Calculated properties

W(CH3)Cl4 adsorbed on W(110) / rev-vdW-DF2 / shortest bond from adsorbate W to surface W: 2.62 Å / shortest Cl–W bond length between adsorbate and surface: 2.46 Å / W–C bond distance in the adsorbate: 2.21 Å / C–H bond distance in the adsorbate: 1.10 Å / maximum W-Cl bond length within the adsorbate: 2.64 Å